DFT results

With r2SCAN+rVV10 shifted to the HSE06 gap, we obtain for PrBr₂Cl in No. 11 a refractive index extrapolated to infinite wavelength of 2.03, a high-frequency dielectric constant of 4.12, a refractive index at 589 nm of 2.08, a long-wavelength refractive-index anisotropy of 0.059, an optical anisotropy Δn (589 nm) of 0.065 and an Abbe value of 27.

Calculations on C₁₅H₁₃FO₂ in No. 2 with r2SCAN+rVV10 shifted to the HSE06 gap yield a refractive index extrapolated to infinite wavelength of 1.77, a high-frequency dielectric constant of 3.14, a refractive index at 589 nm of 1.81, a long-wavelength refractive-index anisotropy of 0.293, an optical anisotropy Δn (589 nm) of 0.324 and an Abbe value of 24.

Calculations on K2TiBr4Cl2 in C2/m with r2SCAN+rVV10 shifted to the HSE06 gap yield a refractive index extrapolated to infinite wavelength of 2.01, a high-frequency dielectric constant of 4.03, a refractive index at 589 nm of 2.16, a long-wavelength refractive-index anisotropy of 0.069, an optical anisotropy Δn (589 nm) of 0.120 and a direct absorption edge (α = 1 μm⁻¹) of 2.89 eV.

Calculations on C18H9F4NO2 in P-1 with r2SCAN+rVV10 shifted to the HSE06 gap yield a refractive index extrapolated to infinite wavelength of 1.85, a high-frequency dielectric constant of 3.42, a refractive index at 589 nm of 1.94, a long-wavelength refractive-index anisotropy of 0.487, an optical anisotropy Δn (589 nm) of 0.589 and a direct absorption edge (α = 1 μm⁻¹) of 2.68 eV.

With r2SCAN+U shifted to the HSE06 gap, we obtain for Co₄LaSr₃O₁₂ in No. 6 a refractive index extrapolated to infinite wavelength of 2.33, a high-frequency dielectric constant of 5.43, a refractive index at 589 nm of 2.52, a long-wavelength refractive-index anisotropy of 0.277, an optical anisotropy Δn (589 nm) of 0.343 and a direct absorption edge (α = 1 μm⁻¹) of 2.27 eV.

Calculations on InBa₃Se₄Cl in No. 140 with r2SCAN+rVV10 shifted to the HSE06 gap yield a refractive index extrapolated to infinite wavelength of 2.28, a high-frequency dielectric constant of 5.21, a refractive index at 589 nm of 2.40, a long-wavelength refractive-index anisotropy of 0.072, an optical anisotropy Δn (589 nm) of 0.093 and an Abbe value of 15.

With r2SCAN shifted to the HSE06 gap, we obtain for HgAcH₂F₈ in No. 2 a refractive index extrapolated to infinite wavelength of 1.73, a high-frequency dielectric constant of 2.98, a refractive index at 589 nm of 2.03, a long-wavelength refractive-index anisotropy of 0.274, an optical anisotropy Δn (589 nm) of 0.512 and a direct absorption edge (α = 1 μm⁻¹) of 2.18 eV.

With r2SCAN shifted to the HSE06 gap + SOC, we obtain for Ac₃YK₄O₈ in No. 166 a refractive index extrapolated to infinite wavelength of 1.83, a high-frequency dielectric constant of 3.34, a refractive index at 589 nm of 1.86, a long-wavelength refractive-index anisotropy of 0.074, an optical anisotropy Δn (589 nm) of 0.081 and an Abbe value of 36.

With r2SCAN shifted to the HSE06 gap, we obtain for HgCa₂Cs₃F₉ in No. 164 a refractive index extrapolated to infinite wavelength of 1.54, a high-frequency dielectric constant of 2.38, a refractive index at 589 nm of 1.55, a long-wavelength refractive-index anisotropy of 0.000, an optical anisotropy Δn (589 nm) of 0.000 and an Abbe value of 72.

With r2SCAN+U shifted to the HSE06 gap, we obtain for TlCeBr4 in C2/c a refractive index extrapolated to infinite wavelength of 1.80, a high-frequency dielectric constant of 3.23, a refractive index at 589 nm of 1.83, a long-wavelength refractive-index anisotropy of 0.037, an optical anisotropy Δn (589 nm) of 0.040 and an Abbe value of 36.

With r2SCAN+rVV10 shifted to the HSE06 gap, we obtain for C₁₃H₁₁Br₂NO₃S₂ in No. 2 a refractive index extrapolated to infinite wavelength of 1.99, a high-frequency dielectric constant of 3.94, a refractive index at 589 nm of 2.28, a long-wavelength refractive-index anisotropy of 0.732, an optical anisotropy Δn (589 nm) of 1.303 and a direct absorption edge (α = 1 μm⁻¹) of 2.52 eV.

With r2SCAN+rVV10 shifted to the HSE06 gap, we obtain for FeGeOSe in Pca21 a refractive index extrapolated to infinite wavelength of 3.00, a high-frequency dielectric constant of 8.99, a refractive index at 589 nm of 3.59, a long-wavelength refractive-index anisotropy of 0.544, an optical anisotropy Δn (589 nm) of 1.016 and a direct absorption edge (α = 1 μm⁻¹) of 1.94 eV.